First-principles data

| compound | symmetry | system | method | remark | result |
|---|---|---|---|---|---|
| orthorhombic BaPtAuAl5 | Imm2 | - | r²SCAN | - | zz component of the Pt electric-field-gradient tensor in its principal axis system 2.83 ×10²¹ V/m²; Pt quadrupolar asymmetry parameter η_Q 0.11 |
| Hf contact on AlGaSb2(001) | - | - | r2SCAN with HSE06 band edges | this method failed a lab check: a barrier's change between two contacts on one III–V crystal; this method failed a lab check: a barrier's change between two nitrides or other such compounds on Si or Ge | hole barrier height 0.39 eV |
| tetragonal Ca2IrPtN | P4/mmm | - | r²SCAN | - | absolute value of eQV_zz/h at the iridium nucleus 1152 MHz; highest-frequency Ir NQR line 576 MHz |
| rhombohedral RbBe2MoF8 | R-3 | - | r2SCAN + spin-orbit coupling | - | magnetocrystalline anisotropy constant -0.33 MJ/m³; E_MCA -0.34 meV per magnetic atom |
| monoclinic Ca3AuZn | C2/m | - | r²SCAN | - | zz component of the Au electric-field-gradient tensor in its principal axis system -5.15 ×10²¹ V/m²; Au quadrupolar asymmetry parameter η_Q 0.10; absolute value of eQV_zz/h at the gold nucleus 68.1 MHz; highest-frequency Au NQR line 34.1 MHz |
| cubic barium yttrium tantalate | - | potassium substitutional on barium, in the growth that favours it most | r2SCAN with HSE06 band edges | The perfect crystal gains by a distortion that a defect or a carrier set off in another calculation, so it is probably unstable at 0 K, and these numbers are for the undistorted form | formation energy (charge +1, Fermi level at VBM) 0.84 eV |
| hexagonal Hf2Co3Al | P63/mmc | - | r2SCAN + spin-orbit coupling | - | magnetocrystalline anisotropy constant 0.21 MJ/m³; E_MCA 0.11 meV per magnetic atom |
| cubic SnF3(110)/orthorhombic PdP2O6(010) interface | - | - | r2SCAN+rVV10 with HSE06 band edges | - | hole barrier from SnF3 into PdP2O6 -0.15 eV; electron barrier from PdP2O6 into SnF3 -0.14 eV |
| monoclinic NiP2O7 | P21 | - | r2SCAN+U | - | S_vib at 50 K 6 J/(mol K) |
| orthorhombic ZrCrP | Pnma | - | r2SCAN + spin-orbit coupling | - | μ_orb of Cr (spins ∥ c) -0.007 μ_B; orbital moment of Cr for a-axis magnetisation -0.007 μ_B |
| tetragonal Zr4PtGa | P4/mcc | - | r²SCAN | - | ρλ product along the least favorable axis 26.3 ×10⁻¹⁶ Ω m² |
| C12H18 | P-1 | - | r2SCAN+rVV10 and r2SCAN | - | hole polaron effective mass 2.0 m_e |
| LiTiF5 | C2/c | interstitial H | DD-RSH-CAM | - | donor level (0/+) below E_c 2.67 eV; acceptor level (-/0) below E_c 0.88 eV |
| orthorhombic Sc3PtSi3 | Pnma | - | r²SCAN | - | universal anisotropy 0.06 |
| amorphous Se0.49S0.3Sb0.16Te0.05 | - | - | r2SCAN with HSE06's shift | - | theoretical Tauc optical gap 1.492 eV; real part of the refractive index at 1550 nm 2.727 |
| monoclinic Ba8NiAu2Zn | P2/m | - | r²SCAN | - | Ni quadrupolar asymmetry parameter η_Q 0.06; zz component of the Au electric-field-gradient tensor in its principal axis system 2.16 ×10²¹ V/m²; Au quadrupolar asymmetry parameter η_Q 0.52 |
| orthorhombic SrZn | Cmcm | - | r²SCAN | - | zz component of the Sr electric-field-gradient tensor in its principal axis system -2.16 ×10²¹ V/m²; Sr quadrupolar asymmetry parameter η_Q 0.76; absolute value of eQV_zz/h at the strontium nucleus 15.9 MHz; highest-frequency Sr NQR line 2.53 MHz; zz component of the Zn electric-field-gradient tensor in its principal axis system -3.40 ×10²¹ V/m²; Zn quadrupolar asymmetry parameter η_Q 0.46 |
| YbB6 | Pm-3m | holes | HSE06 + spin-orbit coupling | - | maximum S²σ/τ at 300 K 17 ×10¹⁰ W/(m K² s); maximum S²σ/τ at 600 K 3.4 ×10¹⁰ W/(m K² s) |
| rhombohedral Na4Ce3PaSe8 | R-3m | - | r2SCAN+rVV10 | - | ⟨V_Bader⟩(Na) 9.7 Å^3; ⟨V_Bader⟩(Ce) 21.5 Å^3; ⟨V_Bader⟩(Pa) 22.4 Å^3; ⟨V_Bader⟩(Se) 38.5 Å^3 |
| triclinic KMnCl3·2H2O | P-1 | - | r2SCAN + spin-orbit coupling | - | manganese orbital moment m_orb for the [0.46 1 −0.66] spin direction 0.005 μ_B; manganese orbital moment m_orb for the [0.48 0.40 1] spin direction 0.003 μ_B |
| monoclinic AuAsTe4 | C2/m | - | r2SCAN+rVV10 | - | elastic tensor component C44 12.4 GPa; elastic tensor component C15 1.5 GPa; elastic tensor component C25 -0.9 GPa; elastic tensor component C35 1.6 GPa |
| orthorhombic NbFeRuPt | Pmmm | - | r2SCAN + spin-orbit coupling | - | magnetocrystalline anisotropy constant 1.10 MJ/m³; E_MCA 0.40 meV per magnetic atom; anisotropy field B_a 5.2 T; hardness parameter κ 2.19; theoretical (BH)_max 57 kJ/m³ |
| orthorhombic Ba4AgAuO6 | Cmcm | silver on the barium site, site 8e at 0.35 0 0, in the growth that favours it most | r2SCAN with HSE06 band edges | - | defect formation energy E^f for a mid-gap Fermi level 1.11 eV |
| ErSi contact on ZnO(0001) | - | - | r²SCAN | - | interface energy E_int -4.20 J/m2 |